Calculated properties

WC predicts that SrBaC<sub>4</sub>N<sub>4</sub>S<sub>4</sub> (C2, #5) has a directionally averaged hole effective mass (harmonic mean) of 1.979 m_e.